Calculated properties

According to r²SCAN+rVV10 shifted to the HSE06 gap, monoclinic C₅H₅BClNO₂ (space group P2₁/c) has a refractive index at long wavelengths of 1.75, an electronic permittivity of 3.05, a refractive index at 589 nm of 1.79, a birefringence at long wavelengths of 0.321, a birefringence at 589 nm of 0.359 and a Abbe number of 25. At the r²SCAN shifted to the HSE06 gap level, Li2TaNbO4 (space group P-6m2) shows a refractive index at long wavelengths of 2.72, an electronic permittivity of 7.39, a refractive index at 589 nm of 3.02, a birefringence at long wavelengths of 0.892, a birefringence at 589 nm of 1.244 and an onset of direct absorption at 1 per μm of 2.24 eV. At the r²SCAN+rVV10 shifted to the HSE06 gap level, trigonal Cs₃Mg₂GeBr₉ (space group P3̄m1) shows a refractive index at long wavelengths of 1.94, an electronic permittivity of 3.78, a refractive index at 589 nm of 2.01, a birefringence at long wavelengths of 0.002, a birefringence at 589 nm of 0.005 and a Abbe number of 18. According to r²SCAN+U shifted to the HSE06 gap, tetragonal Cs₂InV₂F₇ (space group I4/mmm) has a refractive index at long wavelengths of 1.69, an electronic permittivity of 2.86, a refractive index at 589 nm of 1.72, a birefringence at long wavelengths of 0.006, a birefringence at 589 nm of 0.010 and a Abbe number of 28. At the r²SCAN shifted to the HSE06 gap level, orthorhombic K₂YbMoO₄(PO₄) (space group Ibca) shows a refractive index at long wavelengths of 1.64, an electronic permittivity of 2.69, a refractive index at 589 nm of 1.65, a birefringence at long wavelengths of 0.034, a birefringence at 589 nm of 0.036 and a Abbe number of 67. At the r²SCAN+rVV10 shifted to the HSE06 gap level, rhombohedral Sn₂TeI₂ (space group R3̄m) shows a refractive index at long wavelengths of 3.52, an electronic permittivity of 12.4, a refractive index at 589 nm of 4.73, a birefringence at long wavelengths of 0.192, a birefringence at 589 nm of 0.227 and an onset of direct absorption at 1 per μm of 1.64 eV. According to r²SCAN+rVV10 shifted to the HSE06 gap, monoclinic C₁₀H₈AuCl₂N₃O₃ (space group C2/c) has a refractive index at long wavelengths of 1.91, an electronic permittivity of 3.65, a refractive index at 589 nm of 1.98, a birefringence at long wavelengths of 0.553, a birefringence at 589 nm of 0.628 and an onset of direct absorption at 1 per μm of 2.70 eV. At the r²SCAN+rVV10 shifted to the HSE06 gap level, C9H10ClNO2 (space group P-1) shows a refractive index at long wavelengths of 1.84, an electronic permittivity of 3.39, a refractive index at 589 nm of 1.92, a birefringence at long wavelengths of 0.478, a birefringence at 589 nm of 0.566 and a Abbe number of 11. At the r²SCAN+U shifted to the HSE06 gap level, triclinic Fe₇(HPO₄)₄(PO₄)₂ (space group P1̄) shows a refractive index at long wavelengths of 1.71, an electronic permittivity of 2.92, a refractive index at 589 nm of 1.73, a birefringence at long wavelengths of 0.048, a birefringence at 589 nm of 0.051 and a Abbe number of 54. At the r²SCAN+rVV10 shifted to the HSE06 gap level, PdSiS3 (space group C2/m) shows a refractive index at long wavelengths of 2.59, an electronic permittivity of 6.71, a refractive index at 589 nm of 2.81, a birefringence at long wavelengths of 0.484, a birefringence at 589 nm of 0.596 and an onset of direct absorption at 1 per μm of 2.71 eV. At the r²SCAN shifted to the HSE06 gap level, monoclinic SrCaLaBiO₆ (space group Pc) shows a refractive index at long wavelengths of 1.99, an electronic permittivity of 3.98, a refractive index at 589 nm of 2.04, a birefringence at long wavelengths of 0.031, a birefringence at 589 nm of 0.033 and a Abbe number of 26. At the r²SCAN+rVV10 shifted to the HSE06 gap level, cubic Rb₂HgTe (space group Fm3̄m) shows a refractive index at long wavelengths of 2.41, an electronic permittivity of 5.82, a refractive index at 589 nm of 2.83, an onset of direct absorption at 1 per μm of 2.74 eV, a theoretical onset above band gap of 0.11 eV and an onset of direct absorption at 10 per μm of 2.81 eV. According to r²SCAN+rVV10 shifted to the HSE06 gap, monoclinic Ba₂CaNpS₆ (space group P2₁/c) has a refractive index at long wavelengths of 2.60, an electronic permittivity of 6.77, a refractive index at 589 nm of 3.21, a birefringence at long wavelengths of 0.022, a birefringence at 589 nm of 0.640 and an onset of direct absorption at 1 per μm of 1.77 eV. According to r²SCAN+rVV10 shifted to the HSE06 gap, Ag(O2)2F (space group C2/m) has a refractive index at long wavelengths of 1.89, an electronic permittivity of 3.57, a refractive index at 589 nm of 2.11, a birefringence at long wavelengths of 0.293, a birefringence at 589 nm of 0.382 and an onset of direct absorption at 1 per μm of 2.49 eV. According to r²SCAN shifted to the HSE06 gap, monoclinic ScB₁₂H₁₂ (space group C2/c) has a refractive index at long wavelengths of 1.84, an electronic permittivity of 3.40, a refractive index at 589 nm of 1.90, a birefringence at long wavelengths of 0.058, a birefringence at 589 nm of 0.086 and an onset of direct absorption at 1 per μm of 2.40 eV. At the r²SCAN+U shifted to the HSE06 gap level, NiP4O11 (space group P-1) shows a refractive index at long wavelengths of 1.61, an electronic permittivity of 2.59, a refractive index at 589 nm of 1.62, a birefringence at long wavelengths of 0.020, a birefringence at 589 nm of 0.021 and a Abbe number of 73.